First-principles data

A Sc dopant on a Ta site (ScTa) in anosovite-type tritantalum pentanitride (Wyckoff position 4c, coordinated by 6 N at an average distance of 2.08 Å) was studied in G0W0@r2SCAN + r2SCAN relaxation energies (remark: less sure for a partly filled d or f shell; not converged with the cell's size; not checked against measurements), where its (3+/2+) level relative to the valence band maximum equals 0.51 eV.
Within DD-r2SCAN, a complex of a Sc dopant on a Hf site and a Sc dopant on a Hf site (ScHf–ScHf) in ordered Hf0.5Zr0.5O2 in Pc, no. 7 (ordered alloy, ground-state structure in each charge state) (remark: the pair may not be bound; not checked against measurements) is found to have a (0/2−) level relative to the valence band maximum of 1.59 eV, a pressure dependence of the (0/-2) level above E_V, d(E_T − E_V)/dP of -4 meV/GPa and a d[E_C − ε(0/-2)]/dP of 17 meV/GPa.
Within DD-r2SCAN, a complex of a Sn dopant on a Ga site and a vacant Zn site (SnGa–VZn) in monoclinic indium gallium zinc oxide (InGaZnO4) in P2/m, no. 10 (ordered cations, spin moment of 1 μB in the 0 charge state and 0 μB in the -1 charge state) (remark: one charge is never the lowest (negative U)) is found to have an acceptor ionization energy (0/−) of 1.53 eV and a (0/−) level's depth below the conduction band minimum of 2.55 eV.
A complex of an Y dopant on a Ca site and a vacant Ca site (YCa–VCa) in cubic calcium difluoride (CaF2) in Fm-3m, no. 225 (charge-state-specific ground-state geometry) was studied in HSE06 hybrid DFT (remark: not checked against measurements), where its acceptor ionization energy (0/−) equals 1.46 eV, its pressure dependence of the (0/-1) level above E_V, d(E_T − E_V)/dP equals 30 meV/GPa and its d[E_C − ε(0/-1)]/dP equals 46 meV/GPa.